First-principles data

AuScBrI3 [P1] by r²SCAN+D3(BJ) -> atomic volume 39.0 Å³/atom
Co₂Sn₃ [C2/m, #12] by PET-OMat-S (machine-learned potential) -> atomic volume 19.5 Å³/atom